Simulation summary

- CaIn2S4 (Imma): r2SCAN meta-GGA formation energy -1.21 eV atom⁻¹
- CaZnAl intermetallic (R-3m): r2SCAN meta-GGA formation energy -0.34 eV atom⁻¹
- iron iridium boride (FeIrB) (Fdd2): r2SCAN meta-GGA formation energy -0.20 eV atom⁻¹
- lithium barium neptunium oxide (LiBaNpO5) (C2/c): r2SCAN meta-GGA formation energy -2.82 eV atom⁻¹